chlorinated rutile TiO2(110), with 2.6 terminal Cl and 2.6 bridging Cl per nm², etch step *TiCl + HF(g) → *TiCl-F + H (on 1 O) (HF splitting its H-F bond), 1.15 nm² cell; r²SCAN+rVV10 (remark: not checked against measurements; a barrierless path may exist; a higher saddle may lie on the way; includes the strain of a crowded layer; other bonds change too; sensitive to the slab's thickness; the product isn't quite the equation's; the saddle covers only a later part of the step; the saddle covers only part of the step; the saddle may be that of another motion); reverse activation barrier, Ea,rev 0.60 eV
reaction Ir(C2H4)2(Cp)* → Ir(C2H4)2* + (Cp)* on Ir(111) precovered with 5.0 O per nm², 1.61 nm² of surface per periodic cell; harmonic transition-state theory on optB88-vdW//rev-vdW-DF2 (remark: the same calculation in rev-vdW-DF2 missed its lab check on clean surfaces' barriers; the saddle is mainly another motion than the bond's breaking; may be too fast, as any rise to the separated fragments isn't counted); log10 of the forward rate coefficient in s⁻¹ at 200 °C 1.1; log10 of the forward rate coefficient in s⁻¹ at 300 °C 2.9; log10 of the forward rate coefficient in s⁻¹ at 400 °C 4.3
amorphous In-Zn-O with In:Zn = 1:3, In atom (with a share of the trapped electrons; neighbours O at 2.11, 2.21, 2.30 and 2.38 Å; nearest metal Zn at 2.86 Å; 1.42 Å from the defect) at an O vacancy with one H 4.1 Å away (charge -1; as H on metal; the missing O was bonded to 1 In and 3 Zn; the metals nearest to the vacant site are In at 1.4 Å, Zn at 1.8 Å, Zn at 2.1 Å, Zn at 2.7 Å and Zn at 3.3 Å); HSE06 ΔSCF on r²SCAN geometries (remark: not checked against measurements; a learned potential made the glass; it may ionize in a larger cell; metals trap two of the electrons, and in HSE06 such forms are almost never as stable as charge +1; without the cell's charged background, about 0.2 eV higher per unit of positive charge); In 3d core-level binding energy shift relative to the In average in the defect-free film -0.63 eV
amorphous In-Zn-O with In:Zn = 2:1, O atom (bonded to 2 In and 1 Zn at 2.02 to 2.29 Å), pristine, quenched model 8; HSE06 on r²SCAN geometries (remark: such values missed their lab check; a learned potential made the glass); electric quadrupole coupling constant C_Q of the O-17 nucleus 4.92 MHz
Hf(NMe2)4 adsorbed on bare zinc-blende ZnS(110), adsorbed as the whole molecule, 0.82 per square nanometre; rev-vdW-DF2//r²SCAN+rVV10 (remark: the same calculation in r2SCAN+rVV10 missed its lab check); Ead (negative values indicate attraction to the surface) -1.60 eV
amorphous oxide with a metal composition of In:Ga:Zn = 2:1:3, Zn atom (bonded to 4 O at 1.93 to 2.16 Å) (the higher in coupling of 2 such), pristine, quenched model 6; r2SCAN (remark: such values missed their lab check; a learned potential made the glass); ⁶⁷Zn NQCC (C_Q) 22.0 MHz; quadrupolar asymmetry parameter ηQ 0.86
Si(111) with an overlayer of SiO2 (model 2), O atom (bonded to 2 Si at 1.61 to 1.63 Å with an angle of 142°; 3.0 Å from the defect's centre; 1.3 Å into the amorphous SiO2 from the interface) at a Si dangling bond (backed by three O) (charge 0; spin moment 1 μB; 1.2 Å into the amorphous SiO2 from the interface) in a stack; r²SCAN ΔSCF on HSE06 geometries (remark: atoms' shifts narrowly missed their lab check; one small model of the interface; the mean of any spin-split line); core-level shift (CLS) of O 1s from its mean binding energy inside the pristine (defect-free) amorphous SiO2 -0.73 eV
amorphous HfO2 with 6.7 F atoms/nm², surface Hf atom (bonded to 4 O and 2 F, and to N of the adsorbate; 3.3 Å below the adsorbate-free surface's top heavy atom) beside intact adsorbed N2H4, coverage = 0.84/nm2; HSE06 ΔSCF on r²SCAN+rVV10 geometries (remark: its lab check passed, but had no case like this; one small patch, and a learned potential made the glass; the surface is metastable, as it has a lower form; its calibration, in a metal, may not carry over; a bond of the surface opens; less sure for a transition metal in a compound); Hf 4f7/2 binding energy (referenced to the vacuum level of the adsorbate-free surface, calibrated to one measured line) 22.64 eV
dimerized Si(100)-(2×1) with one terminal Si-Br bond per dimer atom, etch step (*Si)2(*SiBr)SiBr + HF(g) → (*Si)2SiBrF + *SiHBr (HF breaking the Si-Si dimer bond), computational cell spanning 1.18 nm² in the surface plane; HSE06-D3(BJ)//r²SCAN+rVV10 with a ωB97M-V cluster correction (remark: not checked against measurements); reactant adsorption energy (negative if bound) -0.13 eV; ΔE_rxn from isolated reactants to product -0.31 eV
cubic magnesium oxide (MgO) (Fm-3m), substitutional F on the O site neighboring a vacancy on the Mg sublattice, charge 0, spin 1/2, about C4v symmetry, nucleus: O with 5 Mg at 2.01 to 2.06 Å, 3.06 Å from the atom with the most spin, mean of 4 alike; r²SCAN on HSE06 geometries (remark: HSE06, which gave the structure, may spread the hole too far); quadrupolar coupling constant χ of oxygen-17 0.95 MHz; ∫(ρ↑ − ρ↓) dV over the atom's Voronoi cell 0.042 electrons
reaction Rh(CO)* → Rh* + CO* on Si-terminated MnP-type RhSi(011) (axes b < a < c) precovered with 2.5 Cl per nm², 1.58 nm² of surface per periodic cell; optB88-vdW//rev-vdW-DF2 (remark: the same calculation in rev-vdW-DF2 missed its lab check on clean surfaces' barriers); activation energy from the adsorbed reactant 1.32 eV; reverse Ea relative to isolated adsorbed products 0.58 eV; ETS(covered) − ETS(clean), both relative to the gas phase 0.09 eV
cubic indium oxide, substitutional Mo on the In site neighboring a vacancy on the In sublattice, charge +1, spin 1/2, on the In site with 6 O at a mean 2.18 Å and the In site with 6 O at a mean 2.19 Å, about C1 symmetry, nucleus: In with 6 O at 2.13 to 2.22 Å, 4.16 Å from the atom with the most spin; PBEsol on HSE06 geometries (remark: this charge is never the stable one); CQ(¹¹⁵In) 159 MHz; ∫(ρ↑ − ρ↓) dV over the atom's Voronoi cell 0.001 electrons
Co(CO)4(ads) on (Al,Co)-terminated CoAl(110) with CH3(ads) already present at 4.4 nm⁻², 0.91 nm² of surface per periodic cell; r²SCAN+rVV10//rev-vdW-DF2 (remark: the same calculation in rev-vdW-DF2 missed its lab check on clean surfaces; the layer rearranges into a higher form than its reference, and a lower one may exist; a pose with a barely broken bond is lower; an adsorbed state may be short-lived; it may split as it lands; the slab's lower magnetic state isn't used); adsorption energy, with more negative values meaning stronger binding -3.21 eV; change in adsorption energy relative to the clean surface (positive = weaker binding) 0.86 eV
GaN (P63mc), N vacancy at the perfect basal screw dislocation, Burgers vector 1/3⟨11-20⟩, line along ⟨11-20⟩, core structure: shuffle set, in the middle of a six-membered ring, one defect per 12.7 Å of line; dielectric-dependent r²SCAN hybrid on r²SCAN geometries (remark: the same calculation in r2SCAN missed its lab check in Si; the core shifts or is rebuilt, so it depends on the defects' spacing); defect–dislocation interaction energy at defect charge q = +1, with attraction counted as positive 2.08 eV
Bi/Ru(0001) (single adatom, B step, triangular microfacet); PBEsol; adsorption energy difference between the foot of the step and the terrace (step minus terrace, negative if the step is favored) -0.606 eV
amorphous In-Zn-O with In:Zn = 5:1, O atom (bonded to 3 In at 2.07 to 2.15 Å), pristine, quenched model 6; HSE06 on r²SCAN geometries (remark: such values missed their lab check; a learned potential made the glass); electric quadrupole coupling constant C_Q of the O-17 nucleus 4.44 MHz